DFT results

| crystal | system | method | remark | result |
|---|---|---|---|---|
| a 4-atom Bi cluster on 4H-SiC(0001), with one H on each top Si atom | lowest heaped or upright form | r2SCAN+rVV10 | - | shortest Bi-Bi distance within the cluster 2.97 Å; shortest distance to a surface H atom 3.38 Å; net Bader charge on the cluster 0.06 e; net Hirshfeld spin moment on the cluster 0.0 μB; adhesion energy against the free cluster frozen in this shape (positive if bound) 0.46 eV |
| 2-atom Bi nanocluster on the hydroxylated α-Al$_2$O$_3$(0001) surface carrying 15.3 bridging OH per nm² | energetically preferred flat adsorption geometry | r2SCAN+rVV10 | the flat form isn't level | shortest Bi-Bi distance within the cluster 2.66 Å; shortest distance to a surface O atom 2.66 Å; net Bader charge on the cluster 0.04 e; net Hirshfeld spin moment on the cluster 0.0 μB; adhesion energy against the free cluster frozen in this shape (positive if bound) 0.62 eV |
| Bi5 cluster adsorbed on monolayer MoTe$_2$ | energetically preferred flat adsorption geometry | r2SCAN+rVV10 | - | shortest Bi-Bi distance within the cluster 2.84 Å; shortest distance to a surface Te atom 3.65 Å; net Bader charge on the cluster 0.13 e; net Hirshfeld spin moment on the cluster 0.8 μB; adhesion energy against the free cluster frozen in this shape (positive if bound) 1.16 eV |
| 2-atom Bi cluster on bare β-Mo$_2$N(001) | lowest-energy 3D or upright configuration | DFT-PBEsol | - | shortest Bi-Bi distance within the cluster 2.89 Å; shortest distance to a surface N atom 2.52 Å; net Bader charge on the cluster -0.21 e; net Hirshfeld spin moment on the cluster 1.6 μB; adhesion energy against the free cluster frozen in this shape (positive if bound) 1.63 eV |